Calculated properties

When K$_3$BaMgSi (P4/nmm, No. 129) is calculated with r²SCAN, with faces that a learned potential relaxed and DFT didn't, the formation energy of a 5 nm nanoparticle from MLIP-relaxed slabs (no DFT relaxation) is -0.086 eV atom⁻¹.

We ran r²SCAN, with faces that a learned potential relaxed and DFT didn't on CaAl$_4$ (I4/mmm, No. 139) and found that its formation energy of a 5 nm nanoparticle from MLIP-relaxed slabs (no DFT relaxation) is -0.071 eV atom⁻¹.